the aqueous cleavage of the Si-O bond of Si(C6H5)(OH)2-OSiH3 (a cluster model of a low-k film or a silane's monolayer) by HF2⁻, 3 further explicit waters, etchant at 1 mol/L, associative path
functional: ωB97M-V/SMD//B3LYP-D4
remark: this method missed its lab check
electronic energy of the reactant complex relative to the isolated reactants: -53.7 kJ/mol
ΔE_elec of TS1 (Si-F formation) vs. separated reactants: -19.3 kJ/mol
electronic energy of the first intermediate (adduct) relative to the separated reactants: -46.2 kJ/mol
electronic energy ΔE of the second TS (transfer of H) measured from the separated reactants: -40.5 kJ/mol
INT2 (adduct) electronic energy relative to infinitely separated reactants: -39.7 kJ/mol
electronic energy ΔE of the third TS (rupture of the Si–O bond) measured from the isolated reactants: -36.0 kJ/mol

layered hexagonal (held flat) AlN with Ca on 16.7% of the cation sites and Ge on 16.7% of the cation sites, stress-free, one quasi-random Al32Ca8Ge8N48 cell
functional: HSE06 on r2SCAN+rVV10 geometries
remark: not checked against measurements
valence band top measured from that of the wurtzite phase, using anion alignment: 0.40 eV
E_CBM − E_CBM(wurtzite), aligned at the anions: 0.04 eV

alpha-GaN, calcium incorporated on the gallium sublattice adjacent to a vacant gallium site (Ca_Ga–Va_Ga), M_tot = 1 μ_B at q = -1, M_tot = 2 μ_B at q = -2, metastable state at q = -2
functional: DFT-r2SCAN
remark: one charge is never the lowest (negative U); the pair isn't bound at some charges; one charge would lose its carrier to a band; such barriers missed their lab check, and real ones can be far lower
height of the crossing point above the initial-state minimum in the configuration coordinate diagram, electron capture at q = -1: 0.28 eV

Si(110) covered with hydrogen except at the reacting site, band of the antisymmetric deformation of SnH3 bonded to Si (2 modes per cell) at the reacting site after the step SnH4(g) → SnH3* + H* (at two bonded surface atoms (bare Si and bare Si)), slab model with a cell area of 1.3 nm²
functional: r2SCAN+rVV10
remark: not checked against measurements; the product may have lower forms
surface-normal component of the infrared intensity per cell: 3.0 km/mol

monoclinic HfO2(001) between TaC(001) electrodes, O atom (bonded to 2 Hf at 1.96 to 1.98 Å with an angle of 107°; 2.3 Å from the defect's centre; 3.4 Å into the monoclinic HfO2(001) from the electrode's outer plane) at an O vacancy (2.1 Å into the monoclinic HfO2(001) from the electrode's outer plane) in a stack
functional: LAK ΔSCF on r2SCAN geometries
remark: atoms' shifts narrowly missed their lab check; one small model of the interface; the stack has a lower, rebuilt form; atoms move off their sites; the oxide's binding energies are probably too high
O 1s BE (vs. EF, calibrated to one measured line): 530.80 eV

Al(CH3)3I* + Cu* → Al(CH3)2I* + Cu(CH3)* step on Al/Cu-terminated θ-phase CuAl2(101)
functional: harmonic transition-state theory on rev-vdW-DF2
remark: this method missed its lab check on barriers; an adsorbate has partly split; the saddle is only one stage's, and another may be higher; DFT didn't follow the whole path
log10(k_rev/s⁻¹) at 300 °C, per site at unit coverages: 5.4

SiH2CH3 adsorbed on Ni/Si-terminated NiSi(010) (axes b < a < c)
functional: optB88-vdW//rev-vdW-DF2
remark: the same calculation in rev-vdW-DF2 missed its lab check; a bond is so stretched that an adsorbate may be little more than its pieces; some starts fell apart, so it may be short-lived
energy of formation from CH4(g), SiH4(g) and H2(g): -0.74 eV

amorphous In-Ga-Zn oxide (In:Ga:Zn = 2:1:2), O atom (bonded to 2 In, 1 Ga and 1 Zn; 3.22 Å from the defect) at an O vacancy holding two H (charge 0; as two H on metals; the missing O was bonded to 3 In and 1 Zn; nearest metals In at 2.0 Å, Zn at 2.1 Å, In at 2.2 Å, In at 2.3 Å and Zn at 3.6 Å)
functional: DFT-r2SCAN
remark: such values missed their lab check; a learned potential made the glass
¹⁷O quadrupolar coupling constant C_Q: 3.65 MHz
quadrupolar asymmetry: 0.67

In-Ga-Zn oxide (amorphous, 5:1:3 metal atomic ratio), In atom (bonded to 5 O; 3.90 Å from the defect) at an O vacancy holding two H (charge +2; as one H on metal and a hydroxyl; the missing O was bonded to 2 In and 2 Zn; nearest metals In at 1.9 Å, Zn at 2.1 Å, Zn at 2.2 Å, In at 2.6 Å and Zn at 3.7 Å)
functional: DFT-r2SCAN
remark: such values missed their lab check, which had only other elements; a learned potential made the glass
QCC C_Q for In-115: 287 MHz
quadrupolar asymmetry: 0.46

amorphous In-Ga oxide (In:Ga = 1:1), Ga atom (bonded to 4 O; 3.07 Å from the defect) at an O vacancy (charge +2; the missing O was bonded to 2 In and 1 Ga; nearest metals In at 1.9 Å, In at 2.3 Å, Ga at 2.6 Å, Ga at 3.1 Å and In at 3.2 Å)
functional: LAK on r2SCAN geometries
remark: such values missed their lab check; a learned potential made the glass
⁷¹Ga quadrupolar coupling constant C_Q: -16.6 MHz

pristine Ru(0001), band of the skeletal bend at C bonded to O, two Ru and W (mixed with the W-C stretch of C bonded to O and W; the 2nd highest in wavenumber of 3 such; one mode per cell) at the reacting site after the step W(CO)6 → W(CO)5* + CO*, slab model with a cell area of 1.0 nm²
functional: rev-vdW-DF2
remark: such values missed their lab check in r2SCAN+rVV10; the product may have lower forms
ν̃_harm: 381 cm^-1

HfSiO4 in I41/amd, #141, aluminum incorporated on the silicon sublattice adjacent to a silicon-on-hafnium antisite defect (Al_Si–Si_Hf), spin-1/2 center with charge -2 and roughly C1 symmetry
functional: DD-PBE0 on HSE06 geometries
total net spin on aluminum atoms: 0.00 electrons
total net spin on hafnium atoms: 0.01 electrons
total net spin on oxygen atoms: 0.35 electrons
total net spin on silicon atoms: 0.64 electrons

decomposition of adsorbed Ni(cyclo[CCHCHCHCH])(NO) to adsorbed Ni(NO) and adsorbed cyclo[CCHCHCHCH] on the aluminum-terminated (10-11) surface of Ni2Al3
functional: RPBE//rev-vdW-DF2
remark: this method puts whole depositions too far uphill; a ligand is bound by another atom than usual
surface reaction energy ΔE, each adsorbate in its own cell: -0.46 eV

MoH2Cp2 adsorbed on Si-terminated tetragonal MoSi2(112) precovered with 4.8 CH3 per nm², periodic surface cell of 1.65 square nanometres
functional: rev-vdW-DF2
remark: a rough estimate, and no saddle
energy for the molecule to squeeze through the adlayer, with the gas-phase molecule as zero: 0.30 eV

slab of Ge(111) whose top-layer atoms are each capped with one F, etch step H(g) → H (on the site's neighbour Ge), with the surface's Ge-Ge parted (the first reaction of H• near the Ge-Ge back bond of (*Ge)3GeF), lateral cell size: 1.25 nm²
functional: r2SCAN+rVV10
remark: a structure isn't fully relaxed; its k-points omit Γ, so the gap may be too wide
calculated band gap of the thin slab before the reaction step, including surface states: 1.37 eV

amorphous SiO2 with 4.1 OH per nm², band of the O-H stretch of hydrogen-bonded OH bonded to Si (the highest in wavenumber of 3 such; one mode per cell) at the reacting site before the step O-H* + (O)2Hf(NEtMe)2* → (O)3Hf(NEtMe)* + HNEtMe (earlier: Hf(NEtMe)4 binds at O-H and loses NEtMe as HNEtMe, then the grafted group loses NEtMe as HNEtMe to another O-H), 1.5 nm² cell
functional: DFT-PBEsol
remark: not checked against measurements; one small patch, and a learned potential made the glass
surface-normal component of the infrared intensity per cell: 4.9 km/mol

ceria (CeO2), scandium incorporated on the cerium sublattice (Sc_Ce), spin magnetic moments of 1 and 0 μB in charge states 0 and -1, respectively
functional: HISS + one-dimensional multiphonon theory with HSE06 coupling
remark: the carrier changes its orbital on the way; from an extrapolated curve; near or past the s-wave limit, so it only shows fast capture; such values missed their lab check badly, and real capture can be far faster
direct MPE hole capture cross section at 300 K (initial charge -1): 1e-13 cm²

CH3N(C)CHCHO adsorbed on Co(0001)
functional: optB88-vdW//rev-vdW-DF2
remark: the same calculation in rev-vdW-DF2 missed its lab check
formation energy relative to CH4(g), NH3(g), H2O(g) and H2(g): 4.52 eV

bare RuO2(110), ordered monolayer of the alcohol C8H18O (R-OH → RO* + H*, R = octyl, H* on a surface anion), 2.55 molecules per nm², 1 per cell
functional: BEEF-vdW on rev-vdW-DF2 geometries
remark: not checked against measurements; r2SCAN+rVV10's magnetism here may be an artefact; without spin, though the layer may be magnetic
reaction energy per molecule relative to the uncoated surface and gas-phase molecules (negative = favorable): -1.88 eV

Zr(NEtMe)4 adsorbed on hydroxylated rutile SnO2(110), with 4.7 terminal OH and 4.7 bridging OH per nm², coverage 0.58 per nm², intact
functional: r2SCAN+rVV10
remark: the gap nearly closes, so it's sensitive to the cell and method; at best metastable, as a reacted form is lower in r2SCAN+rVV10
shortest adsorbate–surface Zr–O distance: 2.36 angstrom
min. d(H···N), H-bond with surface O-H as the donor: 1.95 angstrom
largest adsorption-induced change in Zr-N bond length: 0.138 angstrom
largest adsorption-induced change in C-N bond length: 0.011 angstrom
largest adsorption-induced change in C-H bond length: -0.011 angstrom

Al4Sb3As in P-43m, #215, nitrogen incorporated on the arsenic sublattice (N_As), atomically ordered alloy
functional: r2SCAN+rVV10
net atomic charge of N from Bader analysis, defect charge state 0: -2.47 e

In-Zn-O in the amorphous phase (In:Zn at. ratio 1:3), O atom (of a hydroxyl; neighbours Zn at 2.06 Å (which has 4 O), In at 2.16 Å (5 O), In at 2.30 Å (6 O); H at 1.019 Å; 1.02 Å from the defect) at interstitial H (charge +1; as a hydroxyl; nearest metals Zn at 2.3 Å, Zn at 2.4 Å, In at 2.6 Å, In at 2.8 Å and In at 2.9 Å), broadening width 1 eV, energies corrected to reproduce the experimental peak in ZnO
functional: r2SCAN with a full core hole
remark: such values missed their lab check; a learned potential made the glass
oxygen K-edge XAS onset (0.25 Mb cross-section threshold): 533.17 eV
center of mass of the O K-edge XAS spectrum between 528 and 548 eV: 539.32 eV
photon energy of the 1st of 2 absorption maxima at the oxygen K edge: 536.4 eV
O K-edge absorption peak energy (2nd of 2 peaks): 539.5 eV

CO-precovered (3.0 nm⁻²), Si-terminated Mo3Si(110) with adsorbed SiH2I, periodic surface cell of 1.35 square nanometres
functional: rev-vdW-DF2
remark: this method missed its lab check on clean surfaces; an adsorbed state may be short-lived
energy of formation from SiH4(g), HI(g) and H2(g): -2.10 eV

Mo in place of one Ti atom in the top plane of the Si/Ti-terminated C54-TiSi2(131) surface, axes a < b < c
functional: RPBE on rescaled rev-vdW-DF2 geometries
remark: the same calculation in rev-vdW-DF2 missed its lab check on pure metals
Mo-for-Ti substitution energy vs. solid molybdenum and titanium: 0.54 eV
ΔE_seg (this site minus the equivalent site at 4.6 Å depth): 0.41 eV

cleavage of the Si–Ge bond by aqueous F⁻ in the SiH2(OH)-Ge(SiH3)3 cluster model of SiGe, 3 extra explicit H2O, [etchant] = 1 M, associative pathway
functional: r2SCAN-D4/SMD//B3LYP-D4
remark: this method missed its lab check; the change with temperature is unreliable; ωB97M-V's barriers for Ge and SiGe are far above those from measured etch rates
per-bond log10 TST rate (rate in s⁻¹) for 1 M etchant at T = 80 °C: 6.4

Rh(111) surface step CH3CH(CH3)OH(a) → CH3CH(CH2)OH(a) + H(a) (1.9 MeCp/nm² preadsorbed), periodic surface cell of 1.57 square nanometres
functional: RPBE//rev-vdW-DF2
remark: it binds differently on the clean surface; the clean surface's cell may differ in width
transition-state energy relative to that on the clean surface, both referenced to the gas phase: 0.53 eV

TiHBr3 + AlH3 → TiH2Br2 + AlH2Br (gas-phase ligand exchange)
functional: collision-limit rate theory on r2SCAN-D4//ωB97X-D3(BJ)
remark: not checked against measurements; no saddle was found, and the real rate may be far lower; the pair may be trapped as a complex
log10 rate constant (upper bound, cm3 molecule-1 s-1, 100 °C, high-P limit): -14.6
log10 rate constant (upper bound, cm3 molecule-1 s-1, 200 °C, high-P limit): -13.1
log10 rate constant (upper bound, cm3 molecule-1 s-1, 300 °C, high-P limit): -12.2
log10 rate constant (upper bound, cm3 molecule-1 s-1, 400 °C, high-P limit): -11.5

diamond (C), ruthenium at a substitutional site (Ru_C), charge -1, spin 1/2, about C3v symmetry, nucleus: C with 3 C at 1.49 to 1.50 Å and 1 Ru at 1.81 Å, 1.81 Å from the atom with the most spin
functional: DFT-HSE06
smallest-magnitude principal value of the ¹³C hyperfine tensor: 28.5 MHz
middle principal component of the carbon-13 HFC tensor (ordered by magnitude): 28.5 MHz
principal ¹³C hyperfine coupling constant of largest magnitude: 111 MHz
part of the ¹³C hyperfine constant a_iso due to core-electron spin polarization: -31.2 MHz

gas-phase reaction CoCp2 + SiCl(OSiH3)3 → CoCpCl + Si(OSiH3)3(cyclo[CHCHCHCHCH]), second reactant: a molecular model of a chloride; surface modeled: silica
functional: ωB97M-V//ωB97X-D3(BJ)
remark: not checked against measurements
ΔH of reaction at 298 K: 60.4 kJ/mol
reaction Gibbs free energy (T = 100 °C, p = 1 bar): 55.7 kJ/mol
reaction Gibbs free energy (T = 200 °C, p = 1 bar): 54.1 kJ/mol
reaction Gibbs free energy (T = 300 °C, p = 1 bar): 52.5 kJ/mol
reaction Gibbs free energy (T = 400 °C, p = 1 bar): 50.9 kJ/mol

near-interface V_Ge at pseudomorphic Ge on the (001) face of Si, 5.1 Å into the Ge from interface 1, Ge coordination 4
functional: HISS
remark: one site in one model; the same calculation in HSE06 missed its lab check
defect effective U parameter centered on charge state -1: 0.28 eV

interstitial B near the Si(001)/Si4O5N2 interface, 0.5 Å into the amorphous Si4O5N2 from interface 2, bonded to 1 O + 2 Si at charge +1, bonded to 1 N + 1 O + 1 Si at charge -1
functional: HISS
remark: one site in one model; a metastable level in HSE06; includes a wider rearrangement of the stack; the same calculation in HSE06 missed its lab check
0/-1 trap level above the silicon valence band edge: 1.32 eV

TiN/o-ZrO2/TiN stack in short circuit ((001)-oriented Pca2_1 film, Ti-terminated (111) electrodes), 8 cation planes thick, rock-salt TiN strained to fit the film, abrupt single-domain model, polarization counted from cubic fluorite, with 1/2 O added and 1/2 H added for each outermost cation at its top interface
functional: r2SCAN+rVV10
remark: not checked against measurements; a band edge is near the Fermi level in r2SCAN+rVV10, so carriers may spill into the film; electrons in the film probably pin an interface's barrier
up-minus-down polarization difference in n-type SBH, averaged over both electrodes: 0.26 eV